Crystal  Symmetry  System  Method  Result
SrCaO2  No. 141  -  revTPSS  calculated band gap 3.46 eV
KLuS2  No. 166  -  DD-r2SCANH  calculated lowest direct bandgap 4.904 eV
BaAu2BAs  No. 107  -  r²SCAN  formation enthalpy -0.32 eV atom⁻¹
NaHf2N3  P-3m1  +1% biaxial strain in the (0001) plane  PET-MAD-S 1.6 (machine-learned potential)  atomic volume 12.7 Å³ per atom